Calculated properties

1. aluminum in P4₁32: DFT-r2SCAN Al 3p orbital occupancy per atom 2.0, Al 3p-band center vs. EF (occupied states) -4.50 eV
2. Co₃Eu₂O₈ in C2/m: r2SCAN+U volume per atom 11.4 Å^3/atom
3. LiN in Immm: DFT-r2SCAN solar-weighted absorptance of an optically thick sample 45 %, visible light transmission (VLT) through a 10 nm film 53 %, spectral width of the hyperbolic regime 2.03 eV, avg. Im ε_inter for λ from 800 to 2500 nm 9.5
4. B₄Nb₂Zr in Immm: DFT-r2SCAN second-order elastic constant C44 234 GPa, second-order elastic constant C55 209 GPa, second-order elastic constant C66 259 GPa